Calculated properties

[DFT-PBEsol] monoclinic K2AgAuS2 (C2/m, #12): bulk modulus = 18 GPa
[DFT-PBEsol] monoclinic Yb2CN2Cl2 (C2/m, #12): bulk modulus = 64 GPa
[DFT (r2SCAN)] W2Ru5Ni (Amm2): bulk modulus = 324 GPa
[DFT-PBEsol] tetragonal Rb2TiClBr5 (I4mm, #107): bulk modulus = 13 GPa
[SevenNet-0 (machine-learned potential)] rhombohedral ZnGd3O (R-3m, #166), in the MgGd3O lattice: bulk modulus = 41 GPa
[HSE03] rhombohedral Sc4Ag2ZnAl (R-3m, #166): bulk modulus = 81 GPa
[DFT-PBEsol] Pb3SiO (Pm-3m): bulk modulus = 64 GPa
[SevenNet-0 (machine-learned potential)] cubic Ga2Zr6SO (Fm-3m, #225): bulk modulus = 145 GPa